DFT results

KLi2NbS4 (101) surface in I-42m, tetragonal, against: InP
functional: band alignment (HSE06, as a correction to r2SCAN+rVV10)
remark: about 1.5 eV more on a face of like energy
HSE06 valence band offset (hole barrier) from InP at the most stable surface: 0.05 eV

Cs2AgYF6 (110) surface in Fm-3m, cubic, against: InP
functional: band alignment (HSE06, as a correction to r2SCAN+rVV10)
remark: about 1.4 eV less on a face of like energy
HSE06 valence band offset (hole barrier) from InP at the most stable surface: 1.39 eV
barrier height min(Φ_e, Φ_h) from InP at the HSE06 level: 1.39 eV

clinopyroxene MgGeO3 (110) surface in C2/c, monoclinic
functional: band alignment (HSE06, as a correction to r2SCAN+rVV10)
remark: about 0.3 eV less on a face of like energy
HSE06 valence band offset (hole barrier) from InP at the most stable surface: 2.58 eV